Within DD-r²SCAN, an antimony antisite on the gallium site (Sb_Ga) in cubic GaSb (total spin moment of 1 μB in the +1 charge state and 0 μB in the 0 charge state) is found to have a transition level above valence band (+1/0) of 0.63 eV and a transition level below conduction band (+1/0) of 0.08 eV.

Within r²SCAN+rVV10 with HSE06 band edges, Bi on Ge's site in cristobalite-like GeSe2 (I-42d) (remark: spin-orbit coupling matters here, and is left out; a charge may not be stable; this method missed its lab check) is found to have a transition level above valence band (+1/0) of 0.64 eV, a transition level below conduction band (+1/0) of 1.74 eV, a transition level above valence band (0/-1) of 0.85 eV and a transition level below conduction band (0/-1) of 1.52 eV.

Within DD-r²SCAN, a pair made of a substitutional oxygen dopant and a substitutional tin dopant (O_C–Sn_C) in cubic diamond (C) (lowest-energy configuration for each charge state) is found to have a transition level above valence band (+1/0) of 1.72 eV, a pressure coefficient of the transition level's height above the valence band (+1/0) of -2 meV/GPa and a pressure coefficient of the transition level's depth below the conduction band (+1/0) of 7 meV/GPa.

Silver on the aluminum site (Ag_Al) in rhombohedral perovskite AlLaO₃ was studied in hybrid DFT (HSE06) (remark: less sure for a partly filled d or f shell; r2SCAN misplaces the host's 4f levels; the host's gap may be too narrow), where its transition level above valence band (0/-1) equals 2.30 eV, its transition level below conduction band (0/-1) equals 3.18 eV, its transition level above valence band (-1/-2) equals 3.04 eV and its transition level below conduction band (-1/-2) equals 2.44 eV.

Within r²SCAN with HSE06 band edges + a hydrogenic model with r²SCAN's band mass, Be on Ga's site in Ga7AlAs8 (F-43m) (an ordered alloy, on the 4a site with 4 As neighbours at a mean 2.46 Å) (remark: spin-orbit coupling matters here, and is left out; this method missed its lab check) is found to have a transition level above valence band (0/-1) of 0.04 eV and a transition level below conduction band (0/-1) of 1.45 eV.

A pair made of phosphorus on the silicon site and an interstitial oxygen atom (P_Si–Oᵢ) in beta-Si₃N₄ (total spin moment of 0 μB in the +1 charge state and 1 μB in the 0 charge state, with a metastable structure in the 0 charge state) was studied in hybrid DFT (HSE06) (remark: the pair isn't bound at some charges), where its transition level above valence band (+1/0) equals 4.07 eV and its transition level below conduction band (+1/0) equals 1.69 eV.

Within HISS, germanium on the lanthanum site (Ge_La) in hexagonal La₂O₃ (total spin moment of 0 μB in the -1 charge state and 1 μB in the -2 charge state) (remark: one charge is never the lowest (negative U); this method missed its lab check) is found to have a transition level above valence band (-1/-2) of 5.45 eV and a transition level below conduction band (-1/-2) of 0.44 eV.

Within DFT (r2SCAN), a nitrogen antisite on the boron site (N_B) in hexagonal BN (total spin moment of 0 μB in the 0 charge state and 1 μB in the -1 charge state) (remark: the same atoms are lower as another defect; this method missed its lab check) is found to have a transition level above valence band (0/-1) of 4.44 eV and a transition level below conduction band (0/-1) of 0.35 eV.

Within HISS, a pair made of a substitutional bismuth dopant and an interstitial fluorine atom (Bi_Si–Fᵢ) in diamond cubic Si (Fd3̄m) (total spin moment of 0 μB in the +2 charge state and 1 μB in the +1 charge state) (remark: one charge is never the lowest (negative U); the pair isn't bound at some charges; this method missed its lab check) is found to have a transition level above valence band (+2/+1) of 1.04 eV and a transition level below conduction band (+2/+1) of 0.38 eV.

Within r²SCAN with HSE06 band edges + a polaron self-interaction correction, Re on Zn's site in MgZn3Se4 (P-43m) (an ordered alloy) (remark: spin-orbit coupling matters here, and is left out; less sure for a partly filled d or f shell; a charge may not be stable; the host's gap may be too narrow) is found to have a transition level above valence band (+1/0) of 1.90 eV and a transition level below conduction band (+1/0) of 0.74 eV.

Tantalum on the aluminum site (Ta_Al) in Al₇BN₈ (Cm) (ordered-alloy cell, site 4b, N coordination number 4, mean interatomic distance to these N atoms 1.90 Å) was studied in G₀W₀@r²SCAN + r²SCAN relaxation energies (remark: spin-orbit coupling matters here, and is left out; less sure for a partly filled d or f shell; a charge may not be stable; the carriers may be the host's own; the host's gap may be too narrow; not converged with the cell's size; not checked against measurements), where its transition level above valence band (-1/-2) equals 5.15 eV.

A pair made of silicon on the aluminum site and zirconium on the aluminum site (Si_Al–Zr_Al) in alpha-Al₂O₃ (R3̄c) (lowest-energy configuration for each charge state) was studied in hybrid DFT (HSE06) (remark: the pair may not be bound; its two charges lie on unlike sites or axes; not checked against measurements), where its transition level above valence band (+2/0) equals 5.43 eV, its pressure coefficient of the transition level's height above the valence band (+2/0) equals 26 meV/GPa and its pressure coefficient of the transition level's depth below the conduction band (+2/0) equals 25 meV/GPa.

amorphous ZrO₂ with one added Co atom (mean of per-cell minimum-energy sites) was studied in DFT (r2SCAN) (remark: not checked against measurements; a learned potential made the glass), where its transition level above valence band (+3/+2) equals 1.03 eV and its transition level above valence band (+2/+1) equals 2.80 eV.

amorphous Ge₂As₃Se₅ with one added Co atom (mean of per-cell minimum-energy sites) was studied in PBEsol on r²SCAN geometries (remark: not checked against measurements; a learned potential made the glass; the guest binds to a flaw of the glass in some cells), where its transition level above valence band (+2/+1) equals 0.23 eV, its transition level above valence band (+1/0) equals 0.31 eV and its transition level above valence band (0/-1) equals 0.93 eV.

Within r²SCAN+rVV10 with HSE06 band edges + a hydrogenic model with r²SCAN's band mass, La on Pb's site in rock-salt PbSe (Fm-3m) (remark: spin-orbit coupling matters here, and is left out; less sure for a partly filled d or f shell; this method missed its lab check) is found to have a transition level above valence band (+1/0) of 0.72 eV and a transition level below conduction band (+1/0) of 0.00 eV.

Within DD-RSH-CAM, iron on the bismuth site (Fe_Bi) in rhombohedral Bi₂Se₃ (remark: spin-orbit coupling matters here, and is left out; less sure for a partly filled d or f shell; this method missed its lab check) is found to have a transition level above valence band (0/-1) of 0.17 eV and a transition level below conduction band (0/-1) of 0.57 eV.

Within hybrid DFT (HSE06), vanadium on the niobium site in zeta-Nb₂O₅ (remark: less sure for a partly filled d or f shell; the carriers may be the host's own; a charge may not be stable; the host's gap is unsure; this method missed its lab check) is found to have a transition level above valence band (+2/0) of 1.21 eV and a transition level below conduction band (+2/0) of 2.87 eV.

An interstitial silicon atom (Siᵢ) in ordered Mg₀.₁₂₅Zn₀.₈₇₅Se (F4̄3m) (ordered alloy) was studied in r²SCAN with HSE06 band edges (remark: a lower state may be missing; the guest may have taken a host atom's site; an unsure finite-size correction; the host's gap may be too narrow), where its transition level above valence band (+4/+2) equals 0.76 eV and its transition level below conduction band (+4/+2) equals 1.74 eV.

Within DD-r²SCAN, F on N's site next to Sc on Ga's site in wurtzite GaN (P63mc) (net spin 0 μB at charge +2 and 1 μB at charge +1) (remark: one charge is never the lowest (negative U)) is found to have a transition level above valence band (+2/+1) of 2.91 eV and a transition level below conduction band (+2/+1) of 0.79 eV.

Within HISS, a pair made of tin on the gallium site and an arsenic vacancy defect (Sn_Ga–Vac_As) in zincblende GaAs (F4̄3m) (total spin moment of 1 μB in the +1 charge state and 0 μB in the 0 charge state, with a metastable structure in the +1 charge state) (remark: one charge is never the lowest (negative U); this method missed its lab check) is found to have a transition level above valence band (+1/0) of 0.76 eV and a transition level below conduction band (+1/0) of 0.95 eV.

Within hybrid DFT (HSE06), a pair made of a substitutional indium dopant and a substitutional nitrogen dopant (In_Ge–N_Ge) in α-Ge (lowest-energy configuration for each charge state) is found to have a transition level above valence band (0/-1) of 0.57 eV, a pressure coefficient of the transition level's height above the valence band (0/-1) of 28 meV/GPa and a pressure coefficient of the transition level's depth below the conduction band (0/-1) of 24 meV/GPa.

Within r²SCAN with HSE06 band edges, palladium on the indium site (Pd_In) in ordered In₀.₂₅Al₀.₇₅P (P4̄3m) (ordered alloy) (remark: less sure for a partly filled d or f shell; a charge may not be stable; the host's gap may be too narrow) is found to have a transition level above valence band (+2/+1) of 0.13 eV and a transition level below conduction band (+2/+1) of 2.27 eV.

Within DFT (r2SCAN), a pair made of magnesium on the hafnium site and an interstitial hydrogen atom (Mg_Hf–Hᵢ) in ordered Hf₀.₅Zr₀.₅O₂ (Pc) (total spin moment of 1 μB in the 0 charge state and 0 μB in the -1 charge state, with a metastable structure in the -1 charge state) (remark: one charge is never the lowest (negative U); this method missed its lab check) is found to have a transition level above valence band (0/-1) of 0.30 eV and a transition level below conduction band (0/-1) of 4.17 eV.

Interstitial N in stibnite Sb2S3 (Pnma) was studied in DD-RSH-CAM (remark: a lower state may be missing; this method missed its lab check), where its transition level above valence band (+3/-1) equals 0.57 eV, its transition level below conduction band (+3/-1) equals 1.24 eV, its transition level above valence band (-1/-3) equals 1.34 eV and its transition level below conduction band (-1/-3) equals 0.47 eV.

Cl on C's site next to P on Si's site in 4H-SiC (P63mc) (in its lowest form at each charge) was studied in DFT (r2SCAN) (remark: its two charges lie on unlike sites or axes; not checked against measurements), where its transition level above valence band (+2/+1) equals 1.79 eV, its pressure coefficient of the transition level's height above the valence band (+2/+1) equals 5 meV/GPa and its pressure coefficient of the transition level's depth below the conduction band (+2/+1) equals -2 meV/GPa.

Within DD-RSH-CAM, an interstitial platinum atom (Ptᵢ) in ordered InAs₀.₂₅P₀.₇₅ (P4̄3m) (ordered alloy) (remark: a lower state may be missing; spin-orbit coupling matters here, and is left out; less sure for a partly filled d or f shell; this method missed its lab check) is found to have a transition level above valence band (+1/0) of 0.33 eV and a transition level below conduction band (+1/0) of 0.85 eV.

Beryllium on the tin site (Be_Sn) in inverse spinel SnZn₂O₄ (P4₁22) was studied in G₀W₀@r²SCAN + r²SCAN relaxation energies (remark: the host's gap may be too narrow; the carriers probably lie mostly on the host's atoms; not converged with the cell's size; not checked against measurements), where its transition level above valence band (+2/+1) equals 1.28 eV and its transition level above valence band (-1/-2) equals 1.49 eV.

Ge on Al's site next to a vacancy of N in wurtzite AlN (P63mc) (net spin 0 μB at charge +2 and 1 μB at charge +1) was studied in HISS (remark: this method missed its lab check), where its transition level above valence band (+2/+1) equals 3.59 eV and its transition level below conduction band (+2/+1) equals 3.03 eV.

Within DD-r²SCAN, La on Ca's site next to Na on Ca's site in CaF2 (Fm-3m) (in its lowest form at each charge) (remark: not checked against measurements) is found to have a transition level above valence band (0/-1) of 11.53 eV, a pressure coefficient of the transition level's height above the valence band (0/-1) of 29 meV/GPa and a pressure coefficient of the transition level's depth below the conduction band (0/-1) of 42 meV/GPa.

Within DD-RSH-CAM + a hydrogenic model with r²SCAN's band mass, an interstitial gold atom (Auᵢ) in zincblende CdS (remark: a lower state may be missing; spin-orbit coupling matters here, and is left out; less sure for a partly filled d or f shell; this method missed its lab check) is found to have a transition level above valence band (+1/0) of 2.65 eV and a transition level below conduction band (+1/0) of 0.03 eV.

Cadmium on the aluminum site (Cd_Al) in ordered Ga₀.₅Al₀.₅Sb (P4̄m2) (ordered alloy) was studied in r²SCAN+rVV10 with HSE06 band edges + a hydrogenic model with r²SCAN's band mass (remark: spin-orbit coupling matters here, and is left out; this method missed its lab check), where its transition level above valence band (0/-1) equals 0.02 eV and its transition level below conduction band (0/-1) equals 1.07 eV.

Within PBEsol on r²SCAN geometries, tungsten interstitial in hydrogenated silicon nitride glass (SiN:H), 20 at.% hydrogen (mean of per-cell minimum-energy sites) (remark: not checked against measurements; the glass is a bond-switching model; this method may prefer other sites) is found to have a transition level above valence band (+2/+1) of 0.48 eV.